Relaxed structures from a DFT study of HfCp(NMe2)3 adsorbed on chlorinated monoclinic HfO2(-111), with 2.3 terminal Cl and 6.9 bridging Cl per nm²

They can include metastable forms and reference structures, such as a clean host or a free molecule. Learned potentials proposed many of the starting structures, and made any amorphous part.

A slab (C11Cl24H23Hf37N3O60), relaxed in r2SCAN+rVV10 with the first 42 atoms held:
158
Lattice="11.8704 0 0 -4.9449 11.0328 0 0 0 35" pbc="T T F"
Cl 4.511 2.11 5
Cl -1.092 5.788 5.001
Cl 5.171 9.465 5
Cl -0.351 2.509 5.469
Cl 5.913 6.187 5.468
Cl 0.31 9.863 5.469
Cl 7.944 3.608 5.684
Cl 2.34 7.286 5.684
Cl -3.265 10.963 5.684
Cl 7.888 0.628 5.99
Cl 2.283 4.305 5.99
Cl -3.322 7.982 5.99
O 10.39 0.469 7.192
Hf 9.594 2.335 7.177
O 4.785 4.146 7.191
Hf 3.989 6.012 7.177
O -0.821 7.824 7.192
Hf -1.616 9.69 7.177
Hf 3.752 2.41 7.281
Hf -1.853 6.087 7.281
Hf 4.412 9.765 7.281
O 4.139 0.48 7.472
O -1.466 4.158 7.473
O 4.799 7.835 7.473
Hf 6.124 0.074 7.667
Hf 0.519 3.752 7.667
Hf 6.784 7.429 7.666
O 1.78 2.051 7.759
O 8.045 5.729 7.76
O 2.44 9.406 7.759
Hf 0.452 0.42 7.875
Hf 6.717 4.098 7.874
Hf 1.112 7.775 7.874
O 5.896 2.092 8.122
O 0.29 5.77 8.122
O 6.556 9.447 8.122
O -0.585 2.196 8.509
O 5.681 5.873 8.509
O 0.076 9.551 8.509
O 8.383 2.891 8.671
O 2.777 6.569 8.671
O -2.828 10.246 8.671
O 3.76 2.921 9.388
O -1.845 6.598 9.389
O 4.419 10.277 9.389
O 6.624 0.19 9.748
O 1.019 3.868 9.747
O 7.284 7.545 9.747
O 0.229 0.289 9.986
O 6.495 3.966 9.986
O 0.89 7.645 9.985
Hf 5.439 2.033 10.283
Hf -0.167 5.71 10.284
Hf 6.098 9.387 10.284
O 4.193 0.41 10.452
O -1.413 4.087 10.452
O 4.852 7.764 10.451
Hf -0.272 2.314 10.622
Hf 5.993 5.993 10.622
Hf 0.388 9.671 10.623
Hf 8.528 3.476 10.668
Hf 2.922 7.155 10.668
Hf -2.682 10.832 10.667
O 9.672 1.691 10.827
O 4.067 5.37 10.826
O -1.537 9.046 10.829
Hf 8.429 0.062 10.983
Hf 2.823 3.741 10.98
Hf -2.782 7.418 10.98
O 1.757 1.819 11.294
O 8.021 5.497 11.295
O 2.414 9.176 11.298
O 7.238 1.907 11.52
O 1.633 5.587 11.518
O -3.973 9.263 11.515
O 4.499 2.848 11.883
O -1.106 6.524 11.884
O 5.155 10.197 11.884
O -0.119 2.904 12.639
O 6.146 6.585 12.641
O 0.537 10.261 12.643
O 8.844 3.586 12.75
O -2.365 10.938 12.748
O 3.238 7.264 12.752
O 2.369 3.678 13.142
O -3.233 7.357 13.143
O 7.974 0.002 13.15
Hf 1.549 1.675 13.411
Hf 7.814 5.356 13.411
Hf 2.207 9.034 13.416
O 0.207 0.058 13.505
O 6.476 3.736 13.507
O 0.869 7.414 13.513
Hf 7.732 2.023 13.578
Hf 2.129 5.697 13.576
Hf -3.478 9.378 13.57
O 9.719 1.623 13.8
O 4.116 5.299 13.795
O -1.492 8.979 13.815
Hf 4.501 3.368 13.982
Hf -1.105 7.047 13.988
Hf 5.161 10.726 13.991
O 3.471 1.626 14.102
Hf -1.351 3.444 14.131
O -2.14 5.307 14.109
Hf 4.912 7.122 14.132
O 4.122 8.985 14.12
Hf -0.688 10.798 14.139
Cl 5.979 1.486 15.283
Cl 0.373 5.156 15.273
Cl 6.645 8.818 15.265
Cl 0.313 2.174 15.603
Cl 6.566 5.834 15.608
Cl 0.979 9.537 15.614
Cl 8.604 3.262 15.806
Cl 2.987 6.929 15.803
Cl -2.636 10.629 15.796
Cl 9.398 0.004 16.283
Cl 3.7 3.672 16.258
Cl -1.858 7.347 16.281
H 6.723 2.903 17.785
H 0.894 7.602 17.833
H 3.012 8.9 17.843
H 3.548 1.206 18.039
H -1.619 9.573 18.298
H 5.135 2.677 18.516
H 8.685 1.696 18.736
C 6.198 2.726 18.736
C 0.787 7.872 18.895
C 2.816 9.106 18.904
C 3.514 0.655 18.969
H -0.277 7.87 19.128
H 3.301 10.058 19.134
C -1.56 10.289 19.105
N 1.393 9.15 19.189
N 6.671 1.528 19.393
H 6.377 3.62 19.356
H 1.263 7.066 19.475
H 3.32 8.324 19.493
C 8.095 1.668 19.664
Hf 0.737 10.878 20.065
H 8.298 2.604 20.207
H 8.464 0.847 20.28
C 3.587 1.218 20.268
H 3.7 2.267 20.499
C -1.563 9.982 20.486
H -1.629 8.995 20.92
C 3.5 0.164 21.206
H 2.081 8.602 21.774
N 1.682 10.655 21.86
H 3.529 0.263 22.281
H 6.365 1.66 22.304
C 2.124 9.428 22.485
C 6.687 0.733 22.787
H 3.16 9.516 22.847
H 7.711 0.892 23.157
H 1.504 9.162 23.356
H 6.047 0.571 23.67

A slab (C11Cl24H23Hf37N3O60), relaxed in r2SCAN+rVV10 with the first 42 atoms held:
158
Lattice="11.8704 0 0 -4.9449 11.0328 0 0 0 35" pbc="T T F"
Cl 4.511 2.11 5
Cl -1.092 5.788 5.001
Cl 5.171 9.465 5
Cl -0.351 2.509 5.469
Cl 5.913 6.187 5.468
Cl 0.31 9.863 5.469
Cl 7.944 3.608 5.684
Cl 2.34 7.286 5.684
Cl -3.265 10.963 5.684
Cl 7.888 0.628 5.99
Cl 2.283 4.305 5.99
Cl -3.322 7.982 5.99
O 10.39 0.469 7.192
Hf 9.594 2.335 7.177
O 4.785 4.146 7.191
Hf 3.989 6.012 7.177
O -0.821 7.824 7.192
Hf -1.616 9.69 7.177
Hf 3.752 2.41 7.281
Hf -1.853 6.087 7.281
Hf 4.412 9.765 7.281
O 4.139 0.48 7.472
O -1.466 4.158 7.473
O 4.799 7.835 7.473
Hf 6.124 0.074 7.667
Hf 0.519 3.752 7.667
Hf 6.784 7.429 7.666
O 1.78 2.051 7.759
O 8.045 5.729 7.76
O 2.44 9.406 7.759
Hf 0.452 0.42 7.875
Hf 6.717 4.098 7.874
Hf 1.112 7.775 7.874
O 5.896 2.092 8.122
O 0.29 5.77 8.122
O 6.556 9.447 8.122
O -0.585 2.196 8.509
O 5.681 5.873 8.509
O 0.076 9.551 8.509
O 8.383 2.891 8.671
O 2.777 6.569 8.671
O -2.828 10.246 8.671
O 3.76 2.921 9.387
O -1.845 6.599 9.389
O 4.42 10.276 9.388
O 6.624 0.19 9.748
O 1.02 3.868 9.748
O 7.284 7.545 9.747
O 0.229 0.289 9.986
O 6.495 3.967 9.985
O 0.89 7.644 9.986
Hf 5.439 2.032 10.281
Hf -0.167 5.711 10.285
Hf 6.099 9.387 10.284
O 4.192 0.409 10.451
O -1.412 4.087 10.451
O 4.851 7.764 10.45
Hf -0.272 2.315 10.623
Hf 5.993 5.993 10.622
Hf 0.387 9.671 10.623
Hf 8.529 3.478 10.665
Hf 2.922 7.155 10.667
Hf -2.683 10.832 10.668
O 9.673 1.691 10.83
O 4.067 5.369 10.828
O -1.537 9.047 10.829
Hf 8.431 0.061 10.981
Hf 2.824 3.74 10.98
Hf -2.78 7.418 10.982
O 1.755 1.819 11.297
O 8.022 5.498 11.294
O 2.414 9.176 11.295
O 7.24 1.91 11.514
O 1.633 5.587 11.518
O -3.972 9.263 11.517
O 4.498 2.843 11.879
O -1.107 6.52 11.886
O 5.157 10.196 11.885
O -0.122 2.904 12.645
O 6.145 6.588 12.64
O 0.535 10.258 12.645
O 8.852 3.588 12.75
O 3.239 7.264 12.752
O -2.367 10.938 12.751
O 7.977 0.003 13.144
O 2.372 3.678 13.142
O -3.233 7.356 13.147
Hf 1.548 1.676 13.414
Hf 7.816 5.358 13.409
Hf 2.206 9.035 13.411
O 0.205 0.059 13.508
O 6.478 3.742 13.5
O 0.87 7.413 13.516
Hf 7.735 2.026 13.564
Hf 2.129 5.698 13.573
Hf -3.48 9.377 13.573
O 9.718 1.624 13.816
O 4.114 5.301 13.805
O -1.494 8.977 13.815
Hf 4.503 3.368 13.98
Hf -1.104 7.046 13.997
Hf 5.158 10.724 13.994
O 3.466 1.625 14.107
Hf -1.351 3.444 14.14
O -2.143 5.306 14.123
Hf 4.913 7.122 14.133
O 4.119 8.985 14.12
Hf -0.693 10.797 14.142
Cl 5.987 1.477 15.245
Cl 0.383 5.145 15.267
Cl 6.642 8.82 15.267
Cl 0.318 2.17 15.612
Cl 6.581 5.844 15.602
Cl 0.986 9.532 15.61
Cl 8.592 3.255 15.819
Cl 2.995 6.928 15.822
Cl -2.634 10.614 15.805
Cl 3.769 3.646 16.267
Cl -1.81 7.344 16.296
Cl 4.449 11.019 16.294
H 4.611 0.572 17.512
H 6.964 1.181 17.855
H 1.421 4.408 17.948
H 4.768 5.858 18.051
H 6.976 4.354 18.23
C 4.443 0.755 18.586
H 2.6 5.555 18.587
H 3.398 1.058 18.694
C 6.719 1.356 18.914
C 1.909 4.763 18.87
H 1.171 2.201 18.996
C 5.261 5.567 18.966
N 5.344 1.764 19.097
C 6.426 4.774 19.059
H -0.37 10.819 19.095
H 7.411 2.108 19.294
H 6.931 0.411 19.44
H 1.118 5.205 19.498
N 2.583 3.684 19.555
C 1.613 2.656 19.898
Hf 4.55 3.377 20.079
C 4.837 5.882 20.281
C 6.721 4.592 20.43
H 2.072 1.863 20.491
H 0.782 3.076 20.486
H 3.966 6.463 20.544
H 7.543 4.021 20.837
C 5.739 5.279 21.186
H 5.466 0.801 21.651
N 4.261 2.494 21.895
H 5.686 5.324 22.264
C 4.91 1.32 22.432
H 2.988 4.058 22.489
H 4.177 0.616 22.855
C 3.49 3.181 22.909
H 5.613 1.571 23.243
H 2.71 2.528 23.33
H 4.115 3.52 23.751
